Formula & Space group & Case & Functional & Enthalpy of solution of Si substituting for C [eV] & Enthalpy of solution of Si substituting for C at the solubility limit [eV] & Volume change per Si atom substituting for C [Å³] \\
\hline
titanium vanadium carbide Ti$_5$VC$_4$ & C2/m & dilute-limit Si incorporation & r²SCAN & 1.10 & 3.21 & 11.0 \\
titanium niobium carbide Ti$_2$NbC$_3$ & Pnma & dilute-limit Si incorporation & r²SCAN & 2.60 & 3.26 & 10.5 \\